Simulation summary

According to rev-vdW-DF2, C15 TaCr2 has a DOS within ~0.4 eV of E_F of 1.083 states/eV per atom. At the PBEsol level, Li3LaNb4O12 (Im-3) shows a DOS within ~0.4 eV of E_F of 0.194 states/eV per atom. According to HISS, CsKHf2Te4 (Pm) has a DOS within ~0.4 eV of E_F of 0.393 states/eV per atom and an alloy formation enthalpy from the R3m parent compounds KHfTe2 and CsHfTe2 of 10.09 meV atom⁻¹. At the r²SCAN level, La2PdCu3As4 (P-4m2) shows a DOS within ~0.4 eV of E_F of 0.307 states/eV per atom. According to HSE06, Sr3PbCu2O4F4 (Amm2) has a DOS within ~0.4 eV of E_F of 0.088 states/eV per atom. According to HSE06, Au5Al2 (P-1) has a DOS within ~0.4 eV of E_F of 0.235 states/eV per atom. According to r2SCAN+rVV10, a neutral Ta vacancy in TaPtS2Se2 (P3m1) (24-atom cell) has a DOS within ~0.4 eV of E_F of 0.273 states/eV per atom. According to PBEsol, the neutral silver vacancy (V_Ag) in MgAgCu2 (I-4m2) (calculated in a cell of 32 atoms) has a DOS within ~0.4 eV of E_F of 0.297 states/eV per atom.